CrIr4(001) surface (space group No. 87), 5.7-Å-thick slab by DFT-r2SCAN => specific surface energy 2.8 J/m2
AlNi5, (010)-cut slab, approximately 11 Å thick, {110} in cubic notation, with platinum replacing the outermost nickel by DFT-HSE06 => magnetic moment per atom 0.5 μ_B/atom